Formula  Symmetry  Method  Result
Al3AsTe3  #8  r2SCAN + SOC  valence-band spin splitting 0.00 meV; valence-band spin-splitting coefficient α 0.08 eV Å; conduction band spin-splitting energy 8 meV; conduction band spin splitting parameter α_c 0.29 eV Å
BaLaInO4  Pca21  r2SCAN + SOC  valence-band spin splitting 1 meV; conduction band spin-splitting energy 0.00 meV
C5H5N5  #14  r2SCAN + SOC  valence-band spin splitting 0.00 meV; valence-band spin-splitting coefficient α 0.00 eV Å; conduction band spin-splitting energy 0.00 meV; conduction band spin splitting parameter α_c 0.00 eV Å
RbTlMgCl4  P21/m  r2SCAN + SOC  valence-band spin splitting 0.00 meV; valence-band spin-splitting coefficient α 0.00 eV Å; conduction band spin-splitting energy 0.00 meV; conduction band spin splitting parameter α_c 0.00 eV Å
C7H3Li2NO4  C2/c  r2SCAN + SOC  valence-band spin splitting 0.00 meV; valence-band spin-splitting coefficient α 0.00 eV Å; conduction band spin-splitting energy 0.00 meV; conduction band spin splitting parameter α_c 0.00 eV Å
CaYbI4  #12  r2SCAN + SOC  valence-band spin splitting 0.00 meV; valence-band spin-splitting coefficient α 0.00 eV Å; conduction band spin-splitting energy 0.00 meV; conduction band spin splitting parameter α_c 0.00 eV Å
Cs4GeO4  #2  r2SCAN + SOC  valence-band spin splitting 0.00 meV; valence-band spin-splitting coefficient α 0.00 eV Å; conduction band spin-splitting energy 0.00 meV; conduction band spin splitting parameter α_c 0.00 eV Å
Cs2ZrI5Br  #107  r2SCAN + SOC  valence-band spin splitting 0.00 meV; valence-band spin-splitting coefficient α 0.10 eV Å; conduction band spin-splitting energy 0.00 meV
C15H12AgF3N4O3S  #2  r2SCAN + SOC  valence-band spin splitting 0.00 meV; valence-band spin-splitting coefficient α 0.00 eV Å; conduction band spin-splitting energy 0.00 meV; conduction band spin splitting parameter α_c 0.00 eV Å
C18H24N6O6S2  P-1  r2SCAN + SOC  valence-band spin splitting 0.00 meV; valence-band spin-splitting coefficient α 0.00 eV Å; conduction band spin-splitting energy 0.00 meV; conduction band spin splitting parameter α_c 0.00 eV Å
hexagonal K3Sb  -  r2SCAN + SOC  valence-band spin splitting 0.00 meV; valence-band spin-splitting coefficient α 0.00 eV Å; conduction band spin-splitting energy 0.00 meV; conduction band spin splitting parameter α_c 0.00 eV Å
Na2TlIrF8  #65  r2SCAN + SOC  valence-band spin splitting 0.00 meV; valence-band spin-splitting coefficient α 0.00 eV Å; conduction band spin-splitting energy 0.00 meV; conduction band spin splitting parameter α_c 0.00 eV Å